Computed values

Experiment gives AlAs (zincblende, F-43m) an electron affinity of 3.5 eV (298 K). a zinc-blende aluminium arsenide(110) slab (F4̄3m) (4.1 Å film) was studied in PBE+D3(BJ), where its CBM depth below vacuum equals 3.73 eV.